DFT results

formula & space group & case & theory & remark & electronic density of states near the Fermi level (within about 0.2 eV) [states/eV per atom] \\
\hline
Ta5Mo4Pt intermetallic & P4/mmm, no. 123 & (110) face, 6.8-Å-thick slab & vdW-DF3-opt2 & doubtful & 0.986 \\
ScNbRuRh intermetallic & F-43m, no. 216 & (110) face, 8.9-Å-thick slab & r²SCAN & - & 0.585 \\
WMo2Ge6 & Immm & (010) surface, 16.4 Å film & HSE & - & 0.234 \\
CaPb intermetallic & P4/mmm, no. 123 & (110) face, 20.1-Å-thick slab & GGA-PBEsol & - & 0.482 \\
LaCo2Zn5 & Immm & (010) surface, 3.6 Å film & DFT-LDA & doubtful & 0.663 \\
silver technetium bromide Ag2TcBr6 & R-3, no. 148 & free-standing 2D crystal, number of layers: 1 & HSE03 & - & 0.830 \\
Ta10Nb intermetallic & - & film with its surfaces parallel to the (001) planes, approximately 7 Å thick, {510} in cubic notation, with vanadium replacing the outermost tantalum & vdW-DF3-opt1 & - & 1.141 \\
L12 Pt3Al & - & (311) face, 3.5-Å-thick slab & r²SCAN+rVV10 & doubtful & 0.905 \\